Simulation summary

r²SCAN+rVV10 on rescaled rev-vdW-DF2 geometries predicts that Ru substituting for one Co atom at a depth of 3.8 Å in Si-terminated CoSi2(111) (remark: the same calculation in rev-vdW-DF2 missed its lab check on pure metals; the thin clean slab is slightly more stable with its upper planes slid; a whole plane shifted sideways, so it may depend on the slab's size) has an E_sub (Ru from Ru(s), Co to FM Co(s)) of 0.64 eV.
RPBE on rescaled rev-vdW-DF2 geometries gives F in place of one Rh atom 5.2 Å below the Rh(110) surface (remark: the same calculation in rev-vdW-DF2 missed its lab check on pure metals) a F-for-Rh substitutional energy with μ(F) = E(HF, gas) − ½E(H2, gas) and μ(Rh) = E(solid Rh) per atom of 3.77 eV.
RPBE on rescaled rev-vdW-DF2 geometries gives Sb in place of one Ir atom 3.8 Å below the Ir(100) surface (remark: the same calculation in rev-vdW-DF2 missed its lab check on pure metals; the real surface reconstructs, unlike this one) a ΔE for host + SbH3(g) → host with Sb in place of one Ir + 3/2 H2(g) + Ir(s) of 0.30 eV.
BEEF-vdW on rescaled rev-vdW-DF2 geometries predicts that Ge_Ni in NiSi(111) (Ni/Si-terminated, site depth 4.0 Å) (crystal axes b, a, c in order of increasing length) (remark: the same calculation in rev-vdW-DF2 missed its lab check on pure metals) has an E_sub (Ge from Ge(s), Ni to FM Ni(s)) of 2.91 eV.
r2SCAN meta-GGA predicts that titanium in place of an tungsten atom in amorphous W2C (averaged over the different sites) (remark: not checked against measurements; a learned potential made the glass) has a substitutional formation energy referenced to bulk Ti and bulk W of -1.79 eV.
rev-vdW-DF2 predicts that F in place of one Mo atom 0.7 Å below the Mo(111) surface (F relaxes off the site) (remark: this method missed its lab check on pure metals) has a F-for-Mo substitutional energy with μ(F) = E(HF, gas) − ½E(H2, gas) and μ(Mo) = E(solid Mo) per atom of -0.09 eV and an E_segr from a like site at 5.2 Å depth to this site (negative if exothermic) of -3.86 eV.
BEEF-vdW on rescaled rev-vdW-DF2 geometries gives manganese replacing one host atom in the outermost plane of the tantalum (110) surface (remark: the same calculation in rev-vdW-DF2 missed its lab check on pure metals; a lower magnetic state may have been missed) a substitution energy E_sub (references: gas-phase Mn atom, bulk solid Ta) of -3.32 eV.
r²SCAN+rVV10 on rescaled rev-vdW-DF2 geometries gives Ir in place of one Cu atom 2.1 Å below the Cu(111) surface (remark: the same calculation in rev-vdW-DF2 missed its lab check on pure metals) a substitution energy of Ir for Cu relative to bulk Ir and bulk Cu of 0.40 eV and an E_segr from a like site at 4.1 Å depth to this site (negative if exothermic) of 0.23 eV.
rev-vdW-DF2 gives Sb in place of one Ti atom 1.3 Å below the Al-terminated Al3Ti(110) surface (Sb relaxes off the site) (remark: this method missed its lab check on pure metals) a ΔE for host + SbH3(g) → host with Sb in place of one Ti + 3/2 H2(g) + Ti(s) of 0.15 eV and an E_segr from a like site at 4.0 Å depth to this site (negative if exothermic) of -0.68 eV.
RPBE on rescaled rev-vdW-DF2 geometries gives Co/Si-terminated CoSi(100) with one Si atom 3.0 Å below the surface replaced by Mo (remark: the same calculation in rev-vdW-DF2 missed its lab check on pure metals; the clean slab may be magnetic) a substitution energy of Mo for Si relative to bulk Mo and bulk Si of 1.96 eV.
rev-vdW-DF2 gives I in place of one Co atom in the top plane of the ferromagnetic Co(0001) surface (structural relaxation displaces iodine from the site) (remark: this method missed its lab check on pure metals) an energy to replace cobalt with iodine, using ferromagnetic solid cobalt and gas-phase HI minus ½ H2 as reservoirs of -1.30 eV and an E_segr from a like site at 4.0 Å depth to this site (negative if exothermic) of -4.11 eV.
BEEF-vdW on rescaled rev-vdW-DF2 geometries gives N in place of one Nb atom 4.6 Å below the Nb(110) surface (N relaxes off the site) (remark: the same calculation in rev-vdW-DF2 missed its lab check on pure metals) a ΔE for host + NH3(g) → host with N in place of one Nb + 3/2 H2(g) + Nb(s) of 1.01 eV.
r²SCAN+rVV10 on rescaled rev-vdW-DF2 geometries predicts that Mo_Ni in the outermost plane of δ-Ni2Si(100) (Ni termination) (crystal axes b, a, c in order of increasing length) (remark: the same calculation in rev-vdW-DF2 missed its lab check on pure metals; the clean slab may be magnetic) has an E_sub (Mo from Mo(s), Ni to FM Ni(s)) of 1.73 eV.
rev-vdW-DF2 gives Ru in place of one Si atom 1.9 Å below the Si-terminated PtSi(011) surface (axes b < a < c, Ru relaxes off the site) (remark: this method missed its lab check on pure metals; a whole plane shifted sideways, so it may depend on the slab's size; metastable, as a structure with a displaced host atom lies lower) a substitution energy of Ru for Si relative to bulk Ru and bulk Si of 2.31 eV and an E_segr from a like site at 5.1 Å depth to this site (negative if exothermic) of -0.42 eV.
BEEF-vdW on rescaled rev-vdW-DF2 geometries predicts that Si in place of one W atom 1.2 Å below the Si-terminated tetragonal WSi2(112) surface (structural relaxation displaces silicon from the site) (remark: the same calculation in rev-vdW-DF2 missed its lab check on pure metals) has a substitution energy of Si for W relative to bulk Si and bulk W of 2.80 eV and an E_segr from a like site at 5.1 Å depth to this site (negative if exothermic) of -0.82 eV.
BEEF-vdW on rescaled rev-vdW-DF2 geometries predicts that H in place of one Ni atom 0.2 Å below the Al/Ni-terminated NiAl(110) surface (H sits at the side of the vacancy, whose formation is included) (remark: the same calculation in rev-vdW-DF2 missed its lab check on pure metals) has a substitution energy (H taken from gaseous ½ H2, Ni returned to ferromagnetic solid Ni) of 0.93 eV and an E_segr from a like site at 4.2 Å depth to this site (negative if exothermic) of -0.80 eV.